Calculated properties

gas-phase addition Ta((CH3)3CN)(N(CH3)2)3 + HCl → Ta((CH3)3CNH)(N(CH3)2)3Cl; ωB97M-V//ωB97X-D3(BJ) (remark: not checked against measurements); reaction enthalpy at 298 K -149.4 kJ/mol; Gibbs energy of reaction at 100 °C and 1 bar -92.8 kJ/mol; Gibbs energy of reaction at 200 °C and 1 bar -78.0 kJ/mol; Gibbs energy of reaction at 300 °C and 1 bar -63.3 kJ/mol; Gibbs energy of reaction at 400 °C and 1 bar -48.7 kJ/mol
abstraction reaction Nb(CH3)3Cl2 + Cl → Nb(CH2)(CH3)2Cl2 + HCl in the gas phase; ωB97M-V//ωB97X-D3(BJ) (remark: this method missed its lab check on transition metals' reaction enthalpies; a species has a lower, rearranged form); reaction enthalpy at 298 K -26.0 kJ/mol; Gibbs energy of reaction at 100 °C and 1 bar -39.4 kJ/mol; Gibbs energy of reaction at 200 °C and 1 bar -43.4 kJ/mol; Gibbs energy of reaction at 300 °C and 1 bar -47.5 kJ/mol; Gibbs energy of reaction at 400 °C and 1 bar -51.6 kJ/mol
gas-phase abstraction Ru(CH3)Cp(CO)2 + CH3 → Ru(CH2)Cp(CO)2 + CH4; ωB97M-V//ωB97X-D3(BJ) (remark: this method missed its lab check on transition metals' reaction enthalpies); reaction enthalpy at 298 K -22.9 kJ/mol; Gibbs energy of reaction at 100 °C and 1 bar -25.4 kJ/mol; Gibbs energy of reaction at 200 °C and 1 bar -25.9 kJ/mol; Gibbs energy of reaction at 300 °C and 1 bar -26.4 kJ/mol; Gibbs energy of reaction at 400 °C and 1 bar -26.8 kJ/mol
gas-phase silyl group transfer between NiCl2 and SiH2Cl2 producing Ni(SiHCl2)Cl and HCl; PW6B95-D3(BJ)//ωB97X-D3(BJ) (remark: not checked against measurements; an atom bridges the metal and another atom in the product); reaction enthalpy at 298 K 91.4 kJ/mol
protonolysis reaction Ta(OH)Cl4(g) + H2O(g) → Ta(OH)2Cl3(g) + HCl(g); PW6B95-D3(BJ)//ωB97X-D3(BJ) (remark: the same calculation in ωB97M-V missed its lab check on transition metals' reaction enthalpies); reaction enthalpy at 298 K 0.6 kJ/mol
gas-phase formation of NiH2 and SiH3Cl from NiHCl and SiH4 via ligand exchange; CCSD(T)//ωB97X-D3(BJ) (remark: not checked against measurements; a large T1 diagnostic; a ground state's spin is unsure); reaction enthalpy at 298 K 70.1 kJ/mol
protonolysis reaction WH3(O)F(g) + H2(g) → WH4(O)(g) + HF(g); PW6B95-D3(BJ)//ωB97X-D3(BJ) (remark: the same calculation in ωB97M-V missed its lab check on transition metals' reaction enthalpies); reaction enthalpy at 298 K 188.0 kJ/mol
the gas-phase ligand exchange Ni(acac)2 + AlI3 → Ni(acac)I + Al(acac)I2, acac: acetylacetonate; r²SCAN-D4//ωB97X-D3(BJ) (remark: not checked against measurements; a ground state's spin is unsure); reaction enthalpy at 298 K -130.6 kJ/mol